- trigonal Sn₃Zr₂SSe₉ [P3m1], [112̄0] axis strained uniaxially by -1.5%: HSE06+D3 lattice constant a 3.776 Å, cell parameter along the c axis 31.60 Å, density ρ 5.503 g/cm3, average nearest-neighbor distance 2.664 Å, minimum distance from Zr to its nearest neighbors 2.675 Å, longest Zr bond length in the first coordination shell 2.690 Å
- orthorhombic Li₃NbS₂Se₂ [Cmm2], +1.6% biaxial strain parallel to (100), zero out-of-plane strain: HSE06 average nearest-neighbor distance 2.393 Å, minimum distance from Nb to its nearest neighbors 2.261 Å, longest Nb bond length in the first coordination shell 2.390 Å
- monoclinic Be₂CuScTe₄ [C2]: PBEsol relative energy vs. I4̄2m ordering -7.818 meV atom⁻¹
- monoclinic Co₃CuAl₄ [P2/m]: MACE-MPA-0 (machine-learned potential) mean atomic volume 12.2 Å³ per atom